Computed values

[HISS] Cu₄Zr₂Se₃S₃ (#8): computed VBM–CBM gap = 1.77 eV
[PBEsol] Mg3ZnCd (Imm2), at 1 GPa: density of states within about 0.2 eV of the Fermi energy = 0.302 states/eV per atom